Calculated properties

| Crystal | Space group | Case | Functional | Result |
|---|---|---|---|---|
| Ga3AlN3P | Cm | - | PET-MAD-S 1.6 (machine-learned potential) | elastic Debye temperature 582.1 K |
| cubic Laves phase V₂Hf | - | neutral Hf monovacancy, V-rich case, periodic cell with 24 atoms | PBEsol | defect formation energy 3.62 eV |
| AlCu₆Ti | Pmm2, orthorhombic | - | r2SCAN | volume 12.3 Å³/atom |
| FeMo₂ | Fmmm, orthorhombic | - | PW91 | density of states within about 0.2 eV of the Fermi level 0.688 states/eV per atom; mean Fermi velocity 5.344 10⁵ m/s; spin polarisation near the Fermi level 10.38 %; largest spin moment on one atom 2.274 μB |
| Ag2NiSn | Pmn21 | - | SevenNet-l3i5 (machine-learned potential) | shear modulus (Hill average) 19.48 GPa; Young's modulus (Hill average) 55.01 GPa |
| Ga4AlP2As3 | I-4m2 | (100) surface, 5.9 Å film | PBEsol | surface energy 0.83 J/m2 |
| InHF2 | P4/mmm | O substituting for F, 6.25% O | PBE | net spin moment of the cell 0.999 μB |
| NiFe₇ | Im3̄m, cubic | - | PBE | density of states within about 0.4 eV of the Fermi level 0.940 states/eV per atom; spin polarisation near the Fermi level -21.06 %; largest spin moment on one atom 2.551 μB |